Nb$_2$Mo$_3$Ga$_3$(10$\bar{1}$2) surface in P6$_3$/mcm, No. 193 | r2SCAN | E$_{surf}$ 1.50 J m⁻²
rocksalt GaTe(311) surface in Fm$\bar{3}$m, No. 225 | r2SCAN+rVV10 | E$_{surf}$ 0.51 J m⁻²
ilmenite CdTiO3 in R-3, (01-12) surface | r2SCAN+rVV10 | E$_{surf}$ 1.26 J m⁻²
GdB(01$\bar{1}$8) surface in R$\bar{3}$m, No. 166 | r2SCAN+rVV10 | E$_{surf}$ 1.29 J m⁻²
SrCu9Sn4 in I4/mcm, (101) surface | r2SCAN | E$_{surf}$ 1.11 J m⁻²
CeCo3Cu2 in P6/mmm, No. 191, (10-10) slab | RPBE | E$_{surf}$ 1.37 J m⁻²
PaB$_{12}$(311) surface in Fm$\bar{3}$m, No. 225 | r2SCAN+rVV10 | E$_{surf}$ 3.33 J m⁻²
Sr3PbI8 in P-1, (2-11) surface | r2SCAN | E$_{surf}$ 0.15 J m⁻²
LaSc$_2$Se$_4$(130) surface in Cmcm, No. 63 | r2SCAN | E$_{surf}$ 0.53 J m⁻²
YPdZn(101) surface in Pnma, No. 62 | r2SCAN+rVV10 | E$_{surf}$ 1.44 J m⁻²
WIr$_2$(010) surface in Pnma, No. 62 | r2SCAN | E$_{surf}$ 3.06 J m⁻²
Nb$_2$O$_5$(010) surface in Cmcm, No. 63 | r2SCAN | E$_{surf}$ 0.50 J m⁻²
ScTaC(01$\bar{1}$1) surface in P3m1, No. 156 | r2SCAN+rVV10 | E$_{surf}$ 2.11 J m⁻²
ScZr$_3$N(310) surface in Pm$\bar{3}$m, No. 221 | PBEsol | E$_{surf}$ 1.97 J m⁻²
ThRh$_3$As$_2$(11$\bar{3}$) surface in C2/m, No. 12 | r2SCAN | E$_{surf}$ 1.23 J m⁻²
PbGa$_2$O$_5$(110) surface in Cmcm, No. 63 | r2SCAN | E$_{surf}$ 0.86 J m⁻²
TiNbC in P3m1, (10-12) surface | r2SCAN | E$_{surf}$ 2.22 J m⁻²
Rb$_6$OBr$_4$(01$\bar{1}$2) surface in R$\bar{3}$c, No. 167 | r2SCAN+rVV10 | E$_{surf}$ 0.30 J m⁻²
HfTaN(111) surface in P4/nmm, No. 129 | PBEsol | E$_{surf}$ 2.56 J m⁻²
SrPdAl$_6$(102) surface in P4/mmm, No. 123 | r2SCAN | E$_{surf}$ 1.07 J m⁻²
Gd$_2$Si$_4$CN$_6$(010) surface in P2$_1$/c, No. 14 | r2SCAN | E$_{surf}$ 1.74 J m⁻²
La$_9$InTe$_{14}$(102) surface in P1, No. 1 | r2SCAN+rVV10 | E$_{surf}$ 0.48 J m⁻²
Zn2GeSe4 in I-42m, (101) surface | r2SCAN | E$_{surf}$ 0.32 J m⁻²
alpha-Nb$_2$C(201) surface in Pnma, No. 62 | r2SCAN | E$_{surf}$ 2.88 J m⁻²